First-principles data

Compound  Space group  Method  Result  experimental value
tetragonal CuMgO2  I4_1/amd  r²SCAN+U  volume 9.5 Å^3/atom  -
rhombohedral Zr3C  R-3m  r2SCAN meta-GGA  shear modulus of elasticity 46.4 GPa; modulus of elasticity 123 GPa; Poisson ratio 0.32; theoretical density 6.28 g/cm3; inverse volume compressibility 113 GPa; elastic anisotropy (universal index) 3.5  -
HgB12H12  C2/c  r²SCAN + SOC  VB spin splitting 0.00 meV; valence-band spin-splitting coefficient α 0.00 eV Å; conduction band spin-splitting energy 0.00 meV; spin-splitting coefficient α for conduction electrons 0.00 eV Å  -
ScTi2GaN  P4/mmm  r2SCAN meta-GGA  Vzz(N) 0.94 ×10²¹ V/m²; asymmetry parameter of the electric field gradient at N 0.58; N quadrupolar coupling constant CQ (absolute value) 0.463 MHz; frequency of the uppermost N NQR line 0.413 MHz  -
trigonal ordered RbGdTe1.5S0.5  P3m1  r²SCAN+rVV10  average net Bader charge per Rb atom 0.78 e; average net Bader charge per Gd atom 1.81 e; average net Bader charge per Te atom -1.26 e; average net Bader charge per S atom -1.40 e  -
rhombohedral SrBiO3  R-3c  r2SCAN meta-GGA  average net Bader charge per Sr atom 1.64 e; average net Bader charge per Bi atom 2.22 e; average net Bader charge per O atom -1.29 e  -
monoclinic NdY3S6  P2_1/m  r2SCAN meta-GGA  average atomic basin volume of neodymium from Bader analysis 18.9 Å³; average atomic basin volume of yttrium from Bader analysis 14.5 Å³; average atomic basin volume of sulfur from Bader analysis 29.3 Å³  -
HfZr2Ni4P4  Pm  r2SCAN meta-GGA  Re(ε) at 633 nm 7.1; dielectric loss factor ε″ at 633 nm wavelength 19  -
CaAg5SbO6  P-31c  r²SCAN + SOC  VB spin splitting 0.00 meV; valence-band spin-splitting coefficient α 0.00 eV Å; conduction band spin-splitting energy 0.00 meV; spin-splitting coefficient α for conduction electrons 0.00 eV Å  -
Y2ScRuGa3Ge2  Amm2  r2SCAN meta-GGA  E_f -0.80 eV per atom  -
monoclinic PdAu2Sn2  C2/c  r2SCAN meta-GGA  abs. cross section per particle volume (small sphere in water, 400–700 nm) 14 μm²/μm³; abs. cross section per particle volume (small sphere in water, 700–1350 nm) 3.0 μm²/μm³  -
tetragonal TiMnIr2  P4/mmm  r2SCAN meta-GGA  occupation n_3d per Ti atom 2.8; band center ε_3d − EF of occupied Ti states -3.01 eV; occupation n_3d per Mn atom 5.5; band center ε_3d − EF of occupied Mn states -3.10 eV; occupation n_5d per Ir atom 8.0; band center ε_5d − EF of occupied Ir states -3.34 eV  -
orthorhombic Pd4In3Ga4  Immm  r2SCAN meta-GGA  DOS at the Fermi level 0.35 per eV per atom  -
tetragonal Sr2MnRhO6  I4/m  r²SCAN+U  E_f -2.20 eV per atom  -
orthorhombic Tb3Co3Ga  Cmcm  r2SCAN meta-GGA  C44 27.5 GPa; C55 26.5 GPa; C66 30.5 GPa  -
La2O2(SO4)  I-42m  HSE06 hybrid DFT  calculated bandgap energy 6.73 eV  La2O2(SO4) (monoclinic, C2/c): band gap = 5.3 eV